First-principles data

crystal	space group	case	measured	functional	remark	surface energy [J/m2]
CdHgTe2	P3m1	(11-20) surface, 9.2 Å film	-	AM05	-	0.19
rutile TiO2	P42/mnm	(100) surface, 9.3 Å film	TiO2 (rutile, P42/mnm): mean surface energy = 2.2 J/m² (surface enthalpy)	SevenNet-l3i5 (machine-learned potential)	-	0.62
BaHg(110) slab	Pm3̄m	17.3 Å film	-	DFT (PBE)	doubtful: it includes the strain energy of another functional's geometry	0.41
Nb(111) slab	Im3̄m	6.7 Å film	Nb (Im-3m): mean surface energy = 2.1 J/m² (high temperature, near melting point)	PET-OMAD-S (machine-learned potential)	-	2.47